Computed values

According to r²SCAN, Na diffusing by the vacancy mechanism in hexagonal Ti₅Si₃ (space group #193) (substituting for Ti, as a complex with a vacant Ti site) has a μ(Na) in the lowest-energy state of 0.0 Bohr magnetons, a ground-state relaxation volume of 1.8 Å^3, a closest Na-Si contact in the lowest-energy structure of 2.64 Å and a closest Na-Ti contact in the lowest-energy structure of 3.10 Å.